DFT results

formula; system; method; remark; result
bare Ru(0001) surface; "reaction Ru(EtCp)2 → C14H17Ru* + H* (by C-H scission; Ru(EtCp)2 = bis(ethylcyclopentadienyl)ruthenium) at a full inhibitor layer of 3-hexyne (bound by hexyne → C6H9* + ½ H2; 3.2 per nm²), 1.57 nm² of surface per supercell"; r2SCAN+rVV10; an unconfirmed saddle; "Bader charge of the reacting C atom at the transition state -0.19 e; Bader charge of the reacting H atom at the transition state -0.03 e"
methylated amorphous SiO2 (a model of SiOCH), with 2.8 Si-CH3 and 1.4 OH per nm²; "reaction C-H* + RuO4 → C-(RuO4·H)* at a full inhibitor layer of octylphosphonic acid (bound by OctPO3H2 + OH* → PC8H18O3* + H2O; 0.7 per nm²), 1.45 nm² cell"; r2SCAN+rVV10; "an unconfirmed saddle; one patch of a glass that a learned potential made; the slab may have a lower form"; "Bader charge of the reacting C atom at the transition state -0.79 e; Bader charge of the reacting H atom at the transition state 0.44 e"
a-Si₃N₄ with 4.3 NH₂/nm² and 4.3 NH/nm²; "reaction [CO2]H* + RuO4 → [CO2]ORuO2(OH)* at a full inhibitor layer of HCOOH (bound by HCOOH + NH2* → CHO2* + NH3; 4.3 per nm²), 1.16 nm² of surface per supercell"; r2SCAN+rVV10; "one patch of a glass that a learned potential made; the slab has a lower form"; "Bader charge of the reacting C atom at the transition state 1.68 e; Bader charge of the reacting H atom at the transition state 0.33 e"
OH-covered 4H-SiC(0001) (one OH on each outermost Si); etch step (*C)3Si(OH) + H2O(g) → (*C)2Si(OH)2 + *CH (H2O breaking the Si-C back bond), simulation box with 0.98 nm² in-plane area; r2SCAN+rVV10; "on the hexagonally stacked one of this polytype's two terraces; the saddle covers only a later part of the step; charges from the smooth valence density"; "Bader charge of the reacting C atom at the transition state -2.61 e; Bader charge of the reacting Si atom at the transition state 2.92 e; Bader charge of the reacting O atom at the transition state -1.42 e; Bader charge of the reacting H atom at the transition state 0.54 e"